At the B2GP-PLYP-D3(BJ)//ωB97X-D3(BJ) level, the gas-phase dissociative electron attachment e⁻ + NbMe4 → NbMe3 + CH3⁻ (remark: not checked against measurements) shows a thermochemical reaction threshold ΔE(0 K) of 2.93 eV.

At the RPBE level, P on Si's site in C54 TiSi2 (Fddd) (remark: not checked against measurements) shows a relaxation volume of -1.6 Å3, a slope of the defect formation energy versus biaxial strain in the (001) plane (tensile positive) of 12 meV/% and a strain derivative of the defect formation energy under uniaxial tension along [100] of 6 meV/%.

According to DD-RSH-CAM, Cu on Si's site in zinc-blende GeSi (F-43m) (remark: a lower state may be missing; this method missed its lab check on levels) has a free-to-bound emission linewidth at 300 K (electron capture in charge state 0) of 0.21 eV.

According to ωB97X-D3(BJ), gaseous CCl2I⁻ (singlet, anion of: dichloroiodomethyl radical) has a harmonic frequency ω_1 (of 6 modes, lowest first) of 159 1/cm, a harmonic frequency ω_2 (of 6 modes, lowest first) of 176 1/cm, a harmonic frequency ω_3 (of 6 modes, lowest first) of 290 1/cm, a harmonic frequency ω_4 (of 6 modes, lowest first) of 459 1/cm, a harmonic frequency ω_5 (of 6 modes, lowest first) of 577 1/cm and a harmonic frequency ω_6 (of 6 modes, lowest first) of 580 1/cm.

According to PBE0-D3(BJ)//ωB97X-D3(BJ), the gas-phase dissociative electron attachment e⁻ + GeHMe3 → GeMe3⁻ + H (remark: not checked against measurements) has a thermochemical reaction threshold ΔE(0 K) of 2.39 eV.

According to HSE06 on r2SCAN geometries, an O atom (bonded to 1 In and 2 Ga; 3.53 Å from the defect) at an O vacancy (charge 0; the missing O was bonded to 1 In, 1 Ga and 1 Zn; nearest metals Ga at 1.4 Å, Zn at 1.6 Å, In at 2.4 Å, Ga at 3.1 Å and In at 3.4 Å) in amorphous In-Ga-Zn oxide (In:Ga:Zn = 1:3:2) (remark: such values missed their lab check; a learned potential made the glass) has a ¹⁷O C_Q of 5.20 MHz.

According to rev-vdW-DF2, gaseous Rh2(C3H3N2)2(CO)4 (C3H3N2 has SMILES c1cn[n-]c1) (from the crystal with space group Pnma, 4 formula units per primitive cell) has a dipole moment magnitude of 2.68 D, a d_avg(Rh–C) of 1.854 Å and a d_avg(Rh–N) of 2.068 Å.

At the HSE06-D3(BJ) on r2SCAN+rVV10 geometries level, one H atom on free-standing monolayer h-BN with a divacancy (at the top of the permeation barrier) shows a total magnetic moment μ_tot (spin contribution) of 1 μ_B and a calculated HOMO–LUMO gap at the Γ point in a periodic sheet of 70 atoms of 2.38 eV.

According to transition-state theory on optB88-vdW//r2SCAN+rVV10, the reaction O-H* + MoCl5 → O-MoCl4* + HCl at a full inhibitor layer of ethanol (bound by EtOH + OH* → C2H5O* + H2O; 5.9 per nm²) on amorphous HfO2 with 6.7 OH/nm² (1.19 nm² periodic slab, gas held at 10 Pa) (remark: not checked against measurements; from a constrained structure, not a true saddle; one patch of a glass that a learned potential made; with estimated vibrations) has a log10 of the site-normalized net reaction rate in s⁻¹ at 250 °C, with competing channels neglected of -4.4, a log10 of the site-normalized net reaction rate in s⁻¹ at 400 °C, with competing channels neglected of -3.9 and a log10 of the site-normalized net reaction rate in s⁻¹ at 550 °C, with competing channels neglected of -3.5.

According to HSE06 hybrid DFT, S-for-Se substitution in a freestanding 2H-phase WSe2 monolayer (remark: such sites, shapes and spins missed their lab check) has a total spin magnetisation (q = 0) of 0.0 μ_B, a d(S–W) to the nearest neighbour at q = 0 of 2.40 Å and a S Bader charge, charge state 0 of -0.80 e.

According to rev-vdW-DF2, SiBr3CH3(a) → SiBr2CH3(a) + Br(a) on the W(110) facet (remark: this method missed its lab check) has a forward barrier Ea,fwd, referenced to the adsorbed reactant of 0.06 eV and a TS energy vs. gas-phase reactant of -0.88 eV.

At the transition-state theory on r2SCAN+rVV10 level, the reaction GeH3* → GeH2* + H* (decomposition of an adsorbed fragment; the group's H moves to a surface Si atom that is three or more bonds from its site, and its Ge atom bonds to a surface Si atom that is bonded to its site) at the two atoms of one dimer (Si-GeH3 and Si-H) on otherwise clean Si(001)-2×1, strained by −1.5% in its plane (2.29 nm² cell) (remark: this method missed its lab check on barriers; a bare dimer is flat rather than buckled in some state; a lower path may exist; its electronic state is in doubt; other bonds change too; the path was followed in a higher electronic state) shows a log10(k/s⁻¹) at 400 °C of 6.5, a log10(k/s⁻¹) at 600 °C of 7.8, a log10(k/s⁻¹) at 800 °C of 8.7 and a log10(k/s⁻¹) at 1000 °C of 9.2.

According to DD-r2SCAN, Si at the N position in AlN (spin state with total moment 1 μB for defect charge +4 and 2 μB for defect charge +3) (remark: it has rearranged away from the named sites; one charge is never the lowest (negative U); an unsure charge correction) has a mass-weighted structural difference ΔQ = (Σ mi ΔR_i²)^½ between charge states +4 and +3 of 4.69 amu^½ Å and a maximum atomic displacement between charge states +4 and +3 of 0.73 Å.

According to r2SCAN+rVV10//rev-vdW-DF2, NH3(ads) → NH2(ads) + H(ads) on Ru(0001) at a CH2CHCHCH2 precoverage of 2.0 nm⁻² (1.02 nm² of surface per periodic cell) (remark: the same calculation in rev-vdW-DF2 missed its lab check on clean surfaces' barriers) has a forward barrier Ea,fwd, referenced to the adsorbed reactant of 1.07 eV, a reverse barrier height, Eb,rev, from products at infinite separation on the surface of 1.52 eV and a ΔETS relative to the clean surface (gas-phase reference for both) of 0.29 eV.

At the HSE06 on r2SCAN geometries (VASP) level, B substituting for C at an intrinsic stacking fault (ISF) on (111) in C (Fd-3m) (q = -1, with respect to the same defect in the bulk) (remark: not checked against measurements) shows a site energy at 0.3 Å from the fault center (hexagonal stacking) of -0.105 eV and a site energy at 1.8 Å from the fault center (hexagonal stacking) of -0.074 eV.

At the PBEsol on r2SCAN geometries level, F on O's site (2.1 Å into the monoclinic HfO2(010) from the electrode's outer plane; nearest its centre are F at 0.0 Å, Hf at 2.1 Å and Ti at 2.2 Å) in a stack of monoclinic HfO2(010) between TiN(001) electrodes (remark: atoms' shifts narrowly missed their lab check; one small model of the interface; the stack has a lower, rebuilt form; includes a wider rearrangement of the stack; atoms move off their sites) shows an initial-state Hf 4f XPS shift produced by the defect at a single atomic site 2.1 Å from its center of 0.60 eV, an initial-state Ti 2p XPS shift produced by the defect at a single atomic site 2.2 Å from its center of -0.08 eV, an initial-state Hf 4f XPS shift produced by the defect at a single atomic site 2.3 Å from its center of -0.07 eV, an initial-state O 1s XPS shift produced by the defect at a single atomic site 2.5 Å from its center of -0.12 eV, an initial-state O 1s XPS shift produced by the defect at a single atomic site 2.6 Å from its center of 1.12 eV and an initial-state N 1s XPS shift produced by the defect at a single atomic site 2.8 Å from its center of 0.22 eV.

According to HSE06 hybrid DFT, Pca21-phase ZrO2 doped with 6.25% Al and 6.25% Gd (cation-site basis) and containing 3.12% compensating O vacancies (O-site basis) (σ = 0, single SQS configuration, Zr28Al2Gd2O62) (remark: not checked against measurements; a more distorted form of the stress-free polar phase is lower; 4f levels left out) has a calculated electronic band gap (counting any defect levels) of 5.04 eV.

At the DFT (PBEsol) level, perovskite PrScO3 (stress-free, space group Pnma, pseudocubic axes a ≤ b ≤ c) (remark: the same calculation in r2SCAN+rVV10 missed its lab check) shows a wavenumber of the soft transverse optical phonon polarised along a of 151 1/cm, a soft-mode frequency along the b axis of 168 1/cm, a soft-mode frequency along the c axis of 168 1/cm, a Δε_soft/ε_ion along a of 0.51, a soft-mode fraction of the ionic dielectric tensor component ε_ion,bb of 0.28 and a fractional soft-mode contribution to ε_ion along c of 0.28.

At the HISS level, a stack of GeO2 on Ge(111) (interface 2) (remark: one small model of the interface; the same calculation in HSE06 missed its lab check) shows a valence band offset, E_VBM(Ge) − E_VBM(a-GeO2) of 4.03 eV and a CB offset for electrons in germanium at the barrier of amorphous GeO2, EC(a-GeO2) − EC(Ge) of 1.32 eV.

According to ωB97M-V//ωB97X-D3(BJ), gaseous Mo(MeCp)(NO) (name: (methylcyclopentadienyl)(nitrosyl)molybdenum) (remark: a ground state's spin is unsure; spin-contaminated) has a Mo 4d character of the vertically ionized orbital of 41 %, a C 2p character of the vertically ionized orbital of 24 %, an O 2p character of the vertically ionized orbital of 17 %, a N 2p character of the vertically ionized orbital of 13 %, a hole-orbital weight outside the occupied free-atom shells (vertical ionization) of 4 % and a root-mean-square radius of the orbital emptied on vertical ionisation of 2.0 Å.

At the CCSD(T)//ωB97X-D3(BJ) level, the gas-phase dissociative ionization e⁻ + RuH4 → RuH3 + H⁺ + 2 e⁻ (remark: not checked against measurements) shows a thermochemical reaction threshold ΔE(0 K) of 16.59 eV.

According to B2GP-PLYP-D3(BJ)//ωB97X-D3(BJ), gaseous V(OiPr)3 (name: triisopropoxovanadium) (remark: not checked against measurements; an electronic state is unsure) has an anion vertical electron detachment energy (VEDE) of 1.55 eV.

According to LAK on r2SCAN geometries, Si (Fd-3m) substitutionally doped with 1.5×10²¹ cm⁻³ In (3.12 at.%) (neutral dopants in a periodic supercell, undoped r2SCAN lattice parameters, without SOC) (remark: not checked against measurements; the mass is rough, as the band is strongly mixed) has a zone-folding-corrected Fermi velocity ratio vF(doped)/vF(undoped band) of 0.98.

According to rev-vdW-DF2, the reaction HCO* → CH* + O* on Co/Si-terminated CoSi2(110) has a stretched C-O bond length in the TS geometry (bond breaking) of 1.76 Å, a rigid-slab imaginary frequency at the first-order saddle point, given as a positive number of 360 1/cm, a net Bader charge of the adsorbate at the transition state of -1.95 e and a change in forward activation energy on including zero-point energy of -0.07 eV.